Computed values

BiSbV2O8 (Pnc2)
functional: DFT (PBEsol)
remark: doubtful: the cell and its end members may not have kept one structure
energy of mixing from BiVO4 and SbVO4 in the Pbcn structure: -3.696 meV/atom